Within r2SCAN on HSE06 geometries, the $\mathrm{C_{O}}$ defect in monoclinic zirconium oxide (space group P2$_1$/c) (charge -1, spin 1/2, on the O site with 4 Zr at a mean 2.21 Å, about C1 symmetry, nucleus: Zr with 6 O at 2.10 to 2.25 Å and 1 C at 2.24 Å, 2.24 Å from the atom with the most spin) (remark: this charge is never the stable one) is found to have a quadrupole coupling eQVzz/h of ⁹¹Zr of 30.9 MHz and a net spin on the atom (in its Voronoi cell) of -0.004 electrons. An O atom (neighbours Ga at 1.78 Å (which has 3 O), Ga at 1.90 Å (4 O), In at 2.26 Å (5 O); 2.83 Å from the defect) at an O vacancy (charge +2; the missing O was bonded to 1 In, 1 Ga and 2 Zn; nearest metals In at 2.2 Å, Ga at 2.4 Å, Zn at 2.4 Å, Zn at 2.5 Å and In at 3.6 Å) in amorphous InGaZnO4 (cooled at 270 K/ps) was studied in r2SCAN with half a core hole (remark: such values missed their lab check; a learned potential made the glass), where its shift of the onset of the O K-edge absorption (relative to the same atom without the defect) equals -0.85 eV and its shift of the centroid of the O K-edge absorption (relative to the same atom without the defect) equals -0.23 eV. Within r²SCAN, an O vacancy near the interface of orthorhombic HfO2(100) on amorphous SiO2 (0.7 Å into the orthorhombic HfO2 from interface 1, total charge 0, reaction: among the atoms of the O vacancy + H2, a step that breaks O-Si and forms Hf-O and Hf-H) (remark: one path at one site in one model; the start was held apart, and is no minimum; not checked against measurements) is found to have an energy of the initial state relative to the neutral site alone and H2 in the gas of -0.22 eV. Within ωB97X-D3(BJ), gaseous SnCl2(OiPr) (name: dichloro(isopropoxo)tin) is found to have a shortest Sn-Cl distance (center to ligand) of 2.321 Å, a longest Sn-Cl distance (center to ligand) of 2.336 Å, a Sn-O distance of 1.953 Å, a Cl-Sn-Cl angle of 108 degrees, a smallest Cl-Sn-O angle of 104 degrees and a largest Cl-Sn-O angle of 106 degrees. Within ωB97M-V//ωB97X-D3(BJ), the gas-phase dissociation ScMe2(OH)⁻ → ScMe(OH) + CH3⁻ (remark: not checked against measurements) is found to have a dissociation energy at 0 K of 3.31 eV. Within HISS, one added water molecule (whole or as two hydroxyls) in amorphous In-Ga-Zn oxide (In:Ga:Zn = 3:1:1) (Fermi level at the conduction band minimum, against water vapour) (remark: a learned potential made the glass; not checked against measurements, and a related check on crystals missed; without dispersion) is found to have a standard deviation over sites beside voids of the formation energy (charge 0, as two hydroxyls) of 0.29 eV and a standard deviation over sites beside voids of the formation energy (charge 0, as a whole molecule) of 0.29 eV. Within LDA, GaN (wurtzite), Yb content 33.3% of cation sites (stress-free, one quasi-random Ga32Yb16N48 cell) (remark: not checked against measurements) is found to have a static permittivity perpendicular to c (at fixed strain) of 10.87 and a static permittivity along c (at fixed strain) of 13.67. Within r2SCAN on r2SCAN+rVV10 geometries, the adsorbed product of the step N-H* + ZnEt2 → N-ZnEt* + C2H6 on β-Si$_3$N$_4$(0001) surface with 6.0 NH$_2$ and 6.0 NH groups per nm² (coverage 0.67 per nm²) (remark: the product may have lower forms) is found to have a shift of the vacuum level by the adsorbate (relative to the adsorbate-free surface) of 0.21 eV. Si nitride Si-N bond cleavage by HF + H$_3$O⁺ (Si(NH$_2$)$_3$-NH$_2$ cluster, water as solvent) (3 further explicit waters, etchant at 1 mol/L, its parts already together, associative path) was studied in DLPNO-CCSD(T)/CBS//B3LYP-D4 plus ωB97M-V/SMD solvation (remark: this method missed its lab check), where its Gibbs energy of the third intermediate relative to the separated reactants (adduct, 25 °C) equals -118.4 kJ/mol, its Gibbs energy of the fourth intermediate relative to the separated reactants (adduct, 25 °C) equals -111.5 kJ/mol, its Gibbs energy of the fourth transition state relative to the separated reactants (Si-F forms, 25 °C) equals -88.1 kJ/mol, its Gibbs energy of the fifth intermediate relative to the separated reactants (adduct, 25 °C) equals -166.3 kJ/mol, its Gibbs energy of the sixth intermediate relative to the separated reactants (adduct, 25 °C) equals -168.0 kJ/mol and its Gibbs energy of the fifth transition state relative to the separated reactants (Si-N breaks, 25 °C) equals -139.7 kJ/mol. Within harmonic transition-state theory on optB88-vdW//rev-vdW-DF2, the reaction cyclo[C(CH2CH3)CH2CH2CHCH]* → EtCpH* + H* on Ni(111) (EtCpH: 1-ethylcyclopentadiene) (remark: the same calculation in rev-vdW-DF2 missed its lab check on barriers) is found to have a log10 of the forward rate constant in s⁻¹ (200 °C) of 9.3, a log10 of the forward rate constant in s⁻¹ (300 °C) of 9.9, a log10 of the forward rate constant in s⁻¹ (400 °C) of 10.3 and a log10 of the backward rate constant in s⁻¹ (300 °C, per site at unit coverages) of 7.3. the reaction RuBr$_2$(g) → RuBr(g) + Br(g) was studied in PBE0-D3(BJ)//ωB97X-D3(BJ) (remark: not checked against measurements; includes a large, rough spin-orbit shift), where its bond dissociation energy at 0 K equals 3.38 eV. Within PBEsol on r2SCAN+rVV10 geometries, a ferroelectric Pca2_1 Hf$_{0.5}$Zr$_{0.5}$O$_2$(001) film sandwiched between W(110) electrodes under short-circuit conditions (8 cation planes thick, ordered alloy, bcc W strained to fit the film, abrupt single-domain model, polarization counted from cubic fluorite, with 1/6 O added for each outermost cation at its top interface, polarized away from the top interface) (remark: not checked against measurements) is found to have an out-of-plane electric field in the film (negative if it opposes the polarization) of 1.5 MV/cm. Within HSE06 + a hydrogenic model with r2SCAN's band mass, Si on Cu's site in Cu2O (space group Pn-3m) (remark: spin-orbit coupling matters here, and is left out) is found to have a transition level above valence band (+1/0) of 1.88 eV and a transition level below conduction band (+1/0) of 0.15 eV. In$_2$O$_3$:H (Ia-3, 4.17% of O sites, [H] = 1.9×10²¹ cm⁻³) (periodic array of neutral dopants, at the undoped r2SCAN lattice, no spin-orbit coupling) was studied in TASK on r2SCAN geometries (remark: not checked against measurements), where its Fermi level above the conduction band edge (undoped host with as many electrons in rigid bands) equals 1.593 eV and its density of states at the Fermi level (undoped host with as many electrons in rigid bands) equals 2.4e+21 per eV per cm³. A C atom (bonded to H and 2 C; one of 6 alike) of gaseous benzene (C6H6) (isolated molecule) was studied in r2SCAN ΔSCF on r2SCAN+rVV10 geometries, where its core-level C 1s binding energy (from the vacuum level, calibrated to one measured line) equals 290.32 eV, its core-level C 1s binding-energy shift (relative to C bonded to 4 H in gaseous CH4) equals -0.52 eV, its initial-state part of the C 1s shift (relative to C bonded to 4 H in gaseous CH4) equals 0.74 eV and its final-state (screening) part of the C 1s shift (relative to C bonded to 4 H in gaseous CH4) equals -1.26 eV. Within r2SCAN+rVV10, the reaction [C6H13S]* + MoCl5 → Cl* + [C6H13S]MoCl4 at a full inhibitor layer of hexanethiol (bound by HexSH + OH* → C6H13S* + H2O; 4.5 per nm²) on a-Al$_2$O$_3$ (7.2 OH/nm²) (1.11 nm² cell) (remark: not checked against measurements; one patch of a glass that a learned potential made; the separated products may be too high; the slab has a lower form) is found to have a reaction energy (from the separated reactants to the separated products) of -0.26 eV. Within HSE06+rVV10 on r2SCAN+rVV10 geometries, a single Ti adatom on free-standing pristine monolayer 1H-MoS$_2$ under 6% biaxial tensile strain (remark: the same calculation in r2SCAN+rVV10 missed its lab check) is found to have a binding energy (at its deepest site, against the free atom, positive if bound) of 5.08 eV. Within r2SCAN with HSE06 band edges, the $\mathrm{As_{Mg}}$ defect in rock-salt magnesia (remark: a charge may not be stable; the host's gap may be too narrow) is found to have a transition level above valence band (0/-1) of 5.76 eV, a transition level below conduction band (0/-1) of 0.78 eV, a transition level above valence band (-1/-2) of 5.89 eV and a transition level below conduction band (-1/-2) of 0.64 eV. Within RPBE on r2SCAN+rVV10 geometries, single Ru atom on free-standing graphene with a six-atom vacancy (one ring removed) whose 6 edge atoms are each terminated by one F (remark: not checked against measurements; a trap on the path costs more to leave; the highest hop lies on one face, not in the crossing) is found to have a barrier to pass through the sheet from where it lands of 1.14 eV. The reaction O-GaMe2* + H2O → O-GaMe(OH)* + CH4 (co-reactant's ligand exchange; following O-H* + GaMe3 → O-GaMe2* + CH4; the grafted Ga is bonded to one O and one OH of the surface) on β-Ga$_2$O$_3$(010), hydroxylated, terminal OH 5.8 nm⁻², bridging OH 5.8 nm⁻² (1.37 nm² cell) was studied in rev-vdW-DF2//r2SCAN+rVV10 (remark: not checked against measurements), where its adsorption energy before reaction (negative if bound) equals -0.76 eV, its reaction energy (from the separated reactants to the separated products) equals -1.03 eV, its reaction energy (from the separated reactants to the separated products, at the best site found) equals -1.60 eV, its reaction energy (from the separated reactants to the adsorbed products, before desorption) equals -1.14 eV and its desorption energy of the gaseous product equals 0.10 eV. Within rev-vdW-DF2//r2SCAN+rVV10, the reaction [C2H3O2]* + HfCl4 → Cl* + [C2H3O2]HfCl3* at a full inhibitor layer of acetic acid (bound by AcOH + OH* → C2H3O2* + H2O; 6.7 per nm²), less one molecule per cell, on a-HfO$_2$ (6.7 OH/nm²) (1.19 nm² cell) (remark: not checked against measurements; an unconfirmed saddle; one patch of a glass that a learned potential made) is found to have a transition-state energy (relative to the separated reactants) of -0.06 eV and an activation barrier (from the adsorbed state) of 1.33 eV. AlH$_2$(acetylacetonate) adsorbed on Al/Rh-terminated RhAl(110) (acac: acetylacetonate) was studied in rev-vdW-DF2, where its zero-point energy change on adsorption equals 0.01 eV, its net Bader charge on the adsorbate equals 0.70 e, its work function change on adsorption (one adsorbate per 1.01 nm²) equals -1.69 eV and its highest harmonic wavenumber of the adsorbate equals 3120 cm-1. Within DD-PBE0, N on O's site in amorphous In-Ga-Zn oxide (In:Ga:Zn = 3:2:1) (at an O site originally bonded to Ga at 1.87 Å, Zn at 2.04 Å, Zn at 2.09 Å, In at 2.10 Å, Fermi level at the conduction band minimum, against ½N2 and ½O2) (remark: a learned potential made the glass; not checked against measurements, and a related check on crystals missed; one site in one model; includes a lasting rearrangement of the glass) is found to have a formation energy (charge +1) of 6.58 eV. Al segregant at the Σ3 (111)[1$\bar{1}$0] STGB in bcc Mo (one solute atom per 0.69 nm²) was studied in RPBE (remark: only its sign in r2SCAN was checked against measurements), where its Rice-Wang change in the work of separation per solute atom (negative if embrittling) (solute at its most stable site on either fracture surface) equals -0.42 eV.